DFT-PBEsol run on HgZnSe2 (space group I-42d), (110) surface, 8.3 Å film finished: surface energy = 0.29 J m-2
DFT-PBEsol run on Ca₂Ti₂SnO₈ (space group #12), (110) facet, 10.5 Å thin film finished: surface energy = 0.88 J m-2
DFT-PBEsol run on CaFePN (space group P4/nmm), (100) surface, 5.4 Å film finished: surface energy = 1.96 J m-2
DFT-r2SCAN run on LaPt₄CuGa₂ (space group #166), (11-20) facet, 8.5 Å thin film finished: surface energy = 1.37 J m-2
DFT-HSE06 run on MgLaCuZn (space group #216), (110) facet, 4.9 Å thin film (remark: doubtful: it includes the strain energy of another functional's geometry) finished: surface energy = 0.92 J m-2
HSE12 run on Sc2InN3 (space group Pmmn), (001) surface, 9.6 Å film (remark: doubtful: it includes the strain energy of another functional's geometry) finished: surface energy = 2.04 J m-2
N12-SX run on Cs2TeCl4Br2 (space group I4/mmm), (101) surface, 12.2 Å film (remark: doubtful: it includes the strain energy of another functional's geometry) finished: surface energy = 0.05 J m-2
optB88-vdW run on CoPtNiSi₃ (space group #160), (11-20) facet, 7.4 Å thin film (remark: doubtful: it includes the strain energy of another functional's geometry) finished: surface energy = 1.69 J m-2
DFT-r2SCAN run on Ti₃MnPd₄ (space group #123), (110) facet, 6.5 Å thin film (remark: doubtful) finished: surface energy = 1.66 J m-2
vdW-DF-cx run on NiCu (space group #12), (001) facet, 8.5 Å thin film (remark: doubtful: it includes the strain energy of another functional's geometry) finished: surface energy = 2.56 J m-2
DFT-HSE06 run on CaInF6 (space group Fm-3m), (001) surface, 4.3 Å film (remark: doubtful: it includes the strain energy of another functional's geometry) finished: surface energy = 0.27 J m-2
DFT-r2SCAN run on Y₂Rh₃Si (space group #194), (10-10) facet, 4.7 Å thin film finished: surface energy = 1.72 J m-2
SOGGA run on YPd6Zn5 (space group Cmmm), (010) surface, 6.2 Å film (remark: doubtful: it includes the strain energy of another functional's geometry) finished: surface energy = 1.70 J m-2
Stillinger-Weber (force field) run on Cd₃Zn₂Se₂Te₃ (space group #160), (11-20) facet, 8.7 Å thin film finished: surface energy = 0.69 J m-2
GAM run on SiS2 (space group Pna21), (010) surface, 11.6 Å film finished: surface energy = 0.50 J m-2
DFT (LDA) run on CaYZn₄ (space group #71), (100) facet, 6.6 Å thin film (remark: doubtful: it includes the strain energy of another functional's geometry) finished: surface energy = 1.31 J m-2
DFT-HSE06 run on CrRu₅ (space group #8), (010) facet, 4.0 Å thin film (remark: doubtful: it includes the strain energy of another functional's geometry) finished: surface energy = 3.28 J m-2
PET-MAD-S 1.6 (machine-learned potential) run on CaZr5N6 (space group C2/m), (010) surface, 4.9 Å film finished: surface energy = 3.47 J m-2
r²SCAN+rVV10 run on V₃Ru₂ (space group #123), (110) facet, 4.2 Å thin film finished: surface energy = 3.00 J m-2
DFT (LDA) run on Mg₂NiCu (space group #225), (110) facet, 4.3 Å thin film finished: surface energy = 1.39 J m-2
OFR2 run on Co2Sn3 (space group P63/mmc), (0001) surface, 18.9 Å film (remark: doubtful: it includes the strain energy of another functional's geometry) finished: surface energy = 0.85 J m-2
DFT-r2SCAN run on Cs2UO4 (space group I4/mmm), (100) surface, 10.9 Å film finished: surface energy = 0.52 J m-2
WC run on BaHfSe₃ (space group #63), (010) facet, 10.7 Å thin film (remark: doubtful: it includes the strain energy of another functional's geometry) finished: surface energy = 0.24 J m-2
DFT (LDA) run on Sc5BiTe4 (space group Immm), (010) surface, 11.7 Å film (remark: doubtful: it includes the strain energy of another functional's geometry) finished: surface energy = 0.54 J m-2